First-principles data

DFT-r2SCAN run on Cl impurity at the Σ9 (114)[1-10] symmetric tilt grain boundary in body-centered cubic Mo, on a Mo site at a distance of 1.3 Å from the grain boundary plane, 1 solute atom per 0.84 nm² of boundary (remark: this method missed its lab check) finished: impurity segregation energy with respect to the substitutional position in bulk Mo (negative = attractive) = -1.67 eV